C5Hf3NSc2Y (P1)
functional: TM
remark: doubtful: it includes the strain energy of another functional's geometry
energy relative to the composition-weighted average of YSc2Hf3N6 and YSc2Hf3C6 in their C2/m forms: -35.90 meV atom⁻¹